Cu2ZnGeTe4 [I-42m, No. 121], manganese incorporated on the germanium sublattice, 1 out of 4 | GGA-PBEsol (remark: doubtful: the moment doesn't fit the electron count, so bands are partly filled on this k-mesh) | total spin magnetic moment of the cell: 3.426 μB | highest spin moment of any atom: 3.749 μB
rutile TiO2 [P42/mnm], Li substituting for Ti, 1 in 16 | GGA-PBEsol (remark: doubtful: the moment doesn't fit the electron count, so bands are partly filled on this k-mesh) | total spin magnetic moment of the cell: 0.647 μB | highest spin moment of any atom: 0.041 μB